We ran LDA on ZrScBa$_2$O$_6$ (Fm$\bar{3}$m) and found that its N(E) within ~0.2 eV of E$_F$ is 0.730 states/eV per atom.
We ran r2SCAN on MgLaSi (I4$_1$md) and found that its frequency of the lowest Γ-point optical mode (negative values denote imaginary frequencies) is 76.91 cm⁻¹.